Computed values

We ran a mean-field microkinetic model on rev-vdW-DF2 (worse than guessing on published processes) on thermal-mode ALD of NiAl, step 1 NiCl₂, step 2 AlI₃, step 3 H₂, on the NiAl(110) growth surface with both Al and Ni in the terminating layer (doses: 10 Pa for 2 s then 100 Pa for 10 s then 100 Pa for 10 s, with 5 s purges) (remark: this model missed its lab check; growth from the precursor alone may be false; self-limited growth; the amount may depend on the film's assumed reach) and found that its net growth per cycle of aluminum at a deposition temperature of 400 °C is 6.4 atoms/nm² and its net growth per cycle of nickel at a deposition temperature of 400 °C is 8.4 atoms/nm². We ran r2SCAN+rVV10 on a shorted capacitor of wurtzite Al0.75Sc0.25N (0001) between Si-ended CoSi2(111) electrodes (8 cation planes thick, ordered alloy with zigzag chains of the rarer cation, fluorite-type CoSi2 strained to fit the film, abrupt single-domain model, at the interface that the polarization points toward) (remark: not checked against measurements; an electrode reconstructed) and found that its number of contacts per unit area between film Al and electrode Co atoms is 2.8 per nm², its d_min(Al_film–Co_electrode) is 2.96 Å, its average Al(film)–Co(electrode) contact distance is 2.96 Å, its number of contacts per unit area between film Sc and electrode Co atoms is 8.4 per nm², its d_min(Sc_film–Co_electrode) is 3.21 Å and its average Sc(film)–Co(electrode) contact distance is 3.27 Å. We ran scalar-relativistic r2SCAN on a single gas-phase pair of neutral He and Co atoms (pair potential normalized to the Coulomb repulsion of the bare nuclei, lowest electronic state obtained) (remark: not checked against measurements; r2SCAN's free Co atom has a configuration that isn't the lowest in CCSD(T)) and found that its screening function at an interatomic distance of 2.8 Å is 0.000148. When the product complex of the gas-phase protolysis Ir(Me-amd)(CO)2 + N2H4 → Ir(NH2NH)(CO)2 + HMe-amd (singlet; HMe-amd: N,N'-dimethylacetamidine, Me-amd: N,N'-dimethylacetamidinate) is calculated with PBE0-D3(BJ)//ωB97X-D3(BJ) (remark: not checked against measurements), the ΔH_298 with respect to the isolated reactants is -25.7 kJ mol⁻¹. We ran PBEsol ΔSCF on r2SCAN+rVV10 geometries on an O atom (in a molecule with no bond to the surface; bonded to H and C; accepting an H bond from O, donating an H bond to O) of intact adsorbed iPrOH on amorphous SiO₂ surface at a coverage of 4.1 OH per nm² (θ = 0.69 nm⁻²) (remark: not checked against measurements; one small patch, and a learned potential made the glass; the surface is metastable, as it has a lower form) and found that its core-level O 1s binding-energy shift (relative to O bonded to H and C in gaseous iPrOH) is -0.25 eV. We ran RPBE//r2SCAN+rVV10 on the reaction SiMe3(NHSiMe3) → C6H18NSi2* + H* (by C-H scission, with the H going to the surface's N; SiMe3(NHSiMe3) = hexamethyldisilazane) on TiN (100), bare (cell footprint 1.16 nm²) (remark: r2SCAN+rVV10 missed its lab check on barriers) and found that its ETS − EIS, with the adsorbed state as initial state (IS) is 1.51 eV and its ΔE‡ relative to the separated reactants is 2.31 eV. When the splitting of Ti(OH)₃-OTi(OH)₃ (model cluster for TiO₂) at its Ti–O bond by aqueous HF with two etchant molecules taking part (1 M pre-complexed etchant, +3 explicit H2O, new metal-ligand bond forms first) is calculated with ωB97M-V/SMD//B3LYP-D4 (remark: this method missed its lab check; includes the metal's uptake of water; the metal may hold too few waters; forms with a further bridge, which can be much lower, were left out), the free-energy change from the separated reactants to the third intermediate at 25 °C (scissile bond intact, incoming non-water group coordinated to the metal) is -63.9 kJ mol⁻¹, the ΔG(TS4) vs. separated reactants (H transfer, 25 °C) is -26.9 kJ mol⁻¹, the Gibbs energy of the fourth intermediate relative to the separated reactants (with the bond whole and a new group other than water on the metal, 25 °C) is -37.0 kJ/mol, the G_rel of the 5th TS (Ti-O bond scission, T = 25 °C, referenced to separated reactants) is -33.8 kJ mol⁻¹ and the relative Gibbs energy of the post-reaction complex (25 °C, separated reactants as zero) is -42.0 kJ mol⁻¹. When an O atom (neighbours Ga at 1.87 Å (which has 4 O), Ga at 1.91 Å (4 O), Ga at 1.95 Å (4 O); 2.6 Å from the defect) at an O vacancy (charge +1; the missing O was bonded to 3 Ga; nearest metals Ga at 1.7 Å, Ga at 2.0 Å, Ga at 2.1 Å, Ga at 2.8 Å and Ga at 3.4 Å) in amorphous In-Ga-Zn oxide (In:Ga:Zn = 1:4:1) is calculated with DFT-r2SCAN (remark: not checked against measurements; a learned potential made the glass; this form is never the stable one in HSE06), the isotropic hyperfine interaction constant of the ¹⁷O nucleus is -43.7 MHz, the smallest-magnitude principal component of the oxygen-17 hyperfine interaction is -35.3 MHz, the ¹⁷O hyperfine coupling Ayy (intermediate-magnitude principal value) is -35.5 MHz and the ¹⁷O hyperfine coupling Azz (largest-magnitude principal value) is -60.3 MHz. When the 13 O atoms (those within 4 Å of the defect) at an O vacancy holding one H (charge -1; as H on metal; the missing O was bonded to 3 In; nearest metals In at 2.1 Å, In at 2.1 Å, In at 2.2 Å, Ga at 3.3 Å and In at 3.3 Å) in amorphous In-Ga-Zn oxide (In:Ga:Zn = 2:1:2) is calculated with DFT-r2SCAN (remark: not checked against measurements; a learned potential made the glass; metals trap two of the electrons, and in HSE06 such forms are almost never as stable as charge +1; without the cell's charged background, about 0.2 eV higher per unit of positive charge), the mean initial-state O 1s core-level shift (CLS) in binding energy vs. the same atoms without the defect is -0.15 eV. We ran B2GP-PLYP-D3(BJ)//ωB97X-D3(BJ) on the gas-phase electron-impact dissociative ionization e + TaOCl₃ → TaOCl₂⁺ + Cl + 2e (remark: not checked against measurements) and found that its thermochemical threshold Eth(0 K) is 13.51 eV. When a single gas-phase pair of neutral V and Kr atoms (zero of energy at infinitely separated atoms, lowest electronic state obtained) is calculated with scalar-relativistic MP2 (remark: not checked against measurements), the energy relative to the separated atoms at R = 0.4 Å is 2727.5 eV, the energy relative to the separated atoms at R = 0.45 Å is 1917.2 eV, the energy relative to the separated atoms at R = 0.5 Å is 1394.1 eV, the energy relative to the separated atoms at R = 0.6 Å is 802.5 eV, the energy relative to the separated atoms at R = 0.7 Å is 492.0 eV and the energy relative to the separated atoms at R = 0.8 Å is 308.3 eV. When an m-Hf₀.₅Zr₀.₅O₂ (1̄11) slab in vacuum (P21/c, 5 cation layers) (hafnium and zirconium occupying alternate planes, 5 H₂O added to each face of the 44 Å² cell) is calculated with one-shot HSE06 on r2SCAN+rVV10 orbitals and geometries (remark: this method missed its lab check; some molecules are loosely bound and turn easily; sensitive to the arrangement of H; the k-mesh can miss a band edge), the bulk-based ionization potential (IP) of the surface with higher E_vac is 6.66 eV and the ionisation potential from the bulk valence band maximum at the lower-vacuum-level face is 6.58 eV. When a Ga atom (neighbours O at 1.85, 1.86 and 1.87 Å; nearest metal Ga at 2.95 Å; 1.8 Å from the defect) with the most spin in its sphere at an O vacancy (charge +1; the missing O was bonded to 1 Ga and 3 Zn; nearest metals Ga at 1.8 Å, Zn at 2.5 Å, Zn at 2.5 Å, Zn at 2.7 Å and Zn at 3.7 Å) in InGaZnO₄ in a low-density amorphous state at 5.24 g/cm³ is calculated with LAK on r2SCAN geometries (remark: a learned potential made the glass; this form is never the stable one in HSE06), the site-projected s spin magnetisation (PAW sphere) is 0.135 electrons, the atomic p spin population (PAW sphere) is 0.116 electrons and the d-projected spin population within the atomic PAW sphere is 0.000 electrons. We ran r2SCAN+rVV10 on SiH(NMe2)3 adsorbed on hydroxylated α-Al2O3(0001), with 15.3 bridging OH per nm² (associative (non-dissociative) adsorption at 0.73 nm⁻²) (remark: not checked against measurements) and found that its adsorption energy, defined as E(adsorbate/surface) − E(surface) − E(free adsorbate) is -0.87 eV. When interstitial-type O defect in an electrode/dielectric/electrode stack of TiN(001) and amorphous Ta₂O₅ with 5.2 more O per square nanometre (1.8 Å from the outermost atomic plane of the electrode at interface 1, 8.6×10¹³ cm⁻²) is calculated with DFT-r2SCAN (remark: one site in one model), the defect-to-electrode electron transfer (Bader charge analysis) is -1.13, the d(O–Ti), shortest bond of the O atom is 1.82 Å and the Bader charge on O is -1.11 e. We ran rev-vdW-DF2//r2SCAN+rVV10 on the etch reaction HfF4(s) + C2H6(g) → HfF3(C2H5)(g) + HF(g) of crystalline HfF₄ (space group C2/c) (remark: only r2SCAN+rVV10 has a lab check's verdict) and found that its overall reaction energy per removed atom is 4.25 eV. We ran r2SCAN-D4/SMD//B3LYP-D4 on the aqueous cleavage of the Si-O bond of Si(OSi(OH)3)2F-OSi(OH)3 (a cluster model of SiO2) by water (helped by H3PO4) (3 further explicit waters, etchant at 1 mol/L, associative path) (remark: this method missed its lab check; in ωB97M-V/SMD it lies below a neighboring minimum, so is no barrier from that side) and found that its G(TS1) − G(separated reactants) for Si–O formation at 25 °C is 48.6 kJ mol⁻¹, its free energy of the hydrogen-transfer transition state TS2 with respect to the isolated reactants at 25 °C is 44.3 kJ mol⁻¹ and its Gibbs energy ΔG of transition state 3 (hydrogen transfer step) with respect to infinitely separated reactants at 25 °C is 44.5 kJ mol⁻¹. When the Ru(OH)₂⁺ + OH⁻ channel in the electron-impact ion-pair dissociation of gas-phase Ru(OH)₃ is calculated with PBE0-D3(BJ)//ωB97X-D3(BJ) (remark: not checked against measurements; a ground state's spin is unsure), the thermochemical threshold Eth(0 K) is 10.00 eV. We ran ωB97M-V/C-PCM//B3LYP-D4 on the aqueous cleavage of the Si-O bond of Si(OH)3-OSi(OH)3 (a cluster model of SiO2) by HF2⁻ with NH4⁺ (3 further explicit waters, etchant at 1 mol/L, its parts already together, associative path) (remark: this method missed its lab check; in ωB97M-V/SMD it lies below a neighboring minimum, so is no barrier from that side) and found that its Gibbs free energy of TS2 (2 H transfers) relative to the separated reactants at 25 °C is 33.4 kJ mol⁻¹. When monoclinic Hf₀.₅Zr₀.₅O₂, space group P21/c, doped with dysprosium (12.5% of cation sites) and containing 3.12% compensating oxygen vacancies (zero stress, one Hf₁₄Zr₁₄Dy₄O₆₂ special quasirandom structure (SQS)) is calculated with r2SCAN+rVV10, the effective coordination number of Dy is 6.6, the d_mean(Dy), bond length is 2.288 Å, the effective coordination number of Hf is 6.5, the d_mean(Hf), bond length is 2.119 Å, the effective coordination number of Zr is 6.5 and the d_mean(Zr), bond length is 2.137 Å. When interstitial Ru in monoclinic HfO2 (space group P21/c) (charge 0, atom: O with 1 Ru at 2.08 Å and 3 Hf at 2.08 to 2.21 Å, 2.1 Å from the defect) is calculated with HSE06 ΔSCF on r2SCAN geometries (remark: such values missed their lab check), the O 1s binding energy shift with respect to the corresponding site in the pristine bulk is 0.45 eV and the O 1s binding energy minus its site-averaged value in the defect-free lattice is 0.19 eV. When one adsorbed Sb atom on an Cu(100) substrate is calculated with transition-state theory on r2SCAN+rVV10 (remark: this method missed its lab check on barriers), the hopping rate per path in the easiest direction at 25 °C is 4.8 s⁻¹, the hopping rate per path in the easiest direction at 100 °C is 1100 s⁻¹, the hopping rate per path in the easiest direction at 250 °C is 530000 s⁻¹ and the hopping rate per path in the easiest direction at 400 °C is 1.6e+07 s⁻¹. When the reaction Mo(EtCp)2* → Mo(EtCp)* + (EtCp)* on Mo(110) is calculated with rev-vdW-DF2 (remark: this method puts whole depositions too far uphill), the reaction energy E_rxn, non-interacting separate adsorbates is 0.01 eV. When self-trapped holes (a peroxide at charge +2) in amorphous Ga2O3 (on atoms within a few Å of an O site at the top of the valence band, originally bonded to Ga at 1.84 Å, Ga at 1.90 Å, Fermi level at the conduction band minimum, against the perfect film) is calculated with DD-PBE0 (remark: a learned potential made the glass; not checked against measurements, and a related check on crystals missed; one site in one model; includes a lasting rearrangement of the glass), the charged-state formation energy (q = +2) is 5.86 eV.